First-principles data

VHfS₂Se₂ (space group Cm, #8), free-standing 2D crystal, 1L / optPBE-vdW (remark: doubtful) / work function 5.83 eV
Bi₂U(001) surface (space group P4/nmm, #129), 8.8 Å thick layer / rVV10 (remark: not the ground state) / work function 4.47 eV
Mo₂V(001) surface (space group I4/mmm, #139), 13.8 Å thick layer / rev-vdW-DF2 / work function 4.29 eV
Zr2Pt2Ga (space group C2/c), (100) surface, 8.8 Å film / DFT (PBEsol) / work function 3.98 eV
NiAs-type NiPo(101̄0) surface, 3.6 Å thick layer / DFT-LDA / work function 4.13 eV
Ni₂Mn(001) surface (space group I4₁/amd, #141), 5.4 Å thick layer / DFT (PBEsol) / work function 4.85 eV
CuTiZr₂(110) surface (space group P4/mmm, #123), 6.5 Å thick layer / r2SCAN+D3(BJ)-ATM / work function 3.84 eV
CaLaCo4As4 (space group P4/mmm), (101) surface, 3.7 Å film / DFT (PBEsol) / work function 4.57 eV
Sn₂AuPd₃Sb₆(0001) surface (space group R3̄, #148), 7.5 Å thick layer / r2SCAN+SOC (remark: doubtful: the k-mesh, or the interpolation on it, may be too coarse) / work function 4.61 eV
AuAg4 (space group R-3m), (10-11) surface, 4.9 Å film / r2SCAN meta-GGA / work function 4.47 eV
Cu2In2Sb (space group C2/m), (100) surface, 17.2 Å film / DFT-LDA / work function 4.26 eV
ScHfSn (space group P4/nmm), (100) surface, 6.3 Å film / rev-vdW-DF2 / work function 3.83 eV
Pt₄Rh(101̄1) surface (space group R3̄m, #166), 9.5 Å thick layer / DFT (PBEsol) / work function 5.58 eV
PdPt₅Ge₂Si(010) surface (space group Amm2, #38), 5.7 Å thick layer / HSE06 hybrid DFT / work function 5.08 eV
Na (space group Im-3m), (111) surface, 14.5 Å film / r2SCAN+D3(BJ) (remark: doubtful: the k-mesh, or the interpolation on it, may be too coarse) / work function 2.64 eV [experiment: Na (Im-3m): work function = 2.75 eV (very pure sample)]
AlB2-type Zn₂Sc(112̄0) surface, 10.7 Å thick layer / TASK / work function 4.00 eV